compound	symmetry	system	method	mean nearest-neighbor separation [Å]	⟨d⟩ from the Ni site to its 10 NNs [Å]
orthorhombic In2 La1 Ni1 Si1	Imm2	on the lattice of LaPdIn2Si	r2SCAN	2.679	2.955